Computed values

- gaseous Hf(CF3)Cl3⁺, doublet, rearranged, cation of: trichloro(trifluoromethyl)hafnium: ωB97X-D3(BJ) Hirshfeld partial charge on hafnium 0.77 e, algebraically smallest Hirshfeld charge of an individual chlorine atom -0.08 e, highest net charge on an individual chlorine atom from Hirshfeld population analysis 0.09 e, Hirshfeld ρs(Hf) 0.01, lowest Hirshfeld spin population on a single Cl atom 0.00, highest Hirshfeld spin population among the chlorine atoms 0.51
- gaseous HfCpF, name: (cyclopentadienyl)fluorohafnium: ωB97X-D3(BJ) Hirshfeld partial charge on hafnium 0.45 e, Hirshfeld charge on the Cp ligand -0.14 e, Hirshfeld partial charge on fluorine -0.31 e